compound & case & method & remark & A$_{iso}$(⁶⁹Ga) [MHz] & ⁶⁹Ga anisotropic hyperfine parameter b (A∥ = a + 2b) [MHz] \\
\hline
GaN & complex of an interstitial H atom and a Ga vacancy ($\mathrm{H_{i}}$–$\mathrm{V_{Ga}}$), charge +1, spin 3/2, about Cs symmetry, nucleus: Ga with 4 N at 1.93 to 1.94 Å, 1.94 Å from the atom with the most spin, mean of 2 alike, the higher in isotropic coupling's size of 2 such & PBEsol on HSE06 geometries & a state with opposed spins is lower; the ground state is unsure; the isotropic part lacks core polarization & -30.1 & -0.76 \\